Calculated properties

compound & space group & theory & calculated least direct gap [eV] \\
\hline
Cs$_4$AgCl$_3$ & No. 123 & DFT-HSE06 & 1.99 \\
SrTe$_3$ & No. 113 & DFT-HSE06 & 1.51 \\
lutetium orthoniobate & No. 13 & DFT-HSE06 & 5.22 \\
Cu$_4$Mg$_3$Ta$_2$O$_{10}$ & No. 12 & DFT-HSE06 & 3.14 \\